Simulation summary

Task: estimate the BEEF-vdW result for tetragonal SnCaS2 [P4/mmm] (-3% (001) biaxial strain).
Answer: ΔE vs. the undeformed cell 20.63 meV/atom and average in-plane normal stress (+ tensile, − compressive) -4.713 GPa

Task: estimate the DFT (LDA) result for tetragonal InNiCu2 [P4/mmm].
Answer: theoretical energy gap 0.0 eV

Q: What does DD-RSH-CAM give for tetragonal NbKO3 [P4mm] (uniaxially strained by -4.5% along [001])?
A: The theoretical energy gap is 3.6 eV.

Q: What does r²SCAN+rVV10 give for orthorhombic PdNiV4 [Cmmm] (-3% (001) biaxial strain)?
A: The density of electronic states g(E) within roughly 0.2 eV on either side of the Fermi level is 0.983 states/eV per atom, the ΔE vs. the undeformed cell is 10.49 meV/atom and the average in-plane normal stress (+ tensile, − compressive) is -3.945 GPa.

Q: What does DFT (LDA) give for trigonal NiSe2 [P-3m1]?
A: The lowest optical phonon frequency at Γ (imaginary shown as negative) is 120.6 1/cm.

Task: estimate the DFT (PBEsol) result for rhombohedral CuRb5Sb2 [R-3m].
Answer: lowest optical phonon frequency at Γ (imaginary shown as negative) 32.75 1/cm

Task: estimate the evGW0@PBEsol result for Al4BAs3Sb2 [Cm].
Answer: theoretical minimum direct band gap 1.406 eV

Q: What does DD-PBE0 give for orthorhombic MgCaSrPAs [Cmc2_1] (at a pressure of 1.5 GPa)?
A: The theoretical minimum direct band gap is 2.008 eV.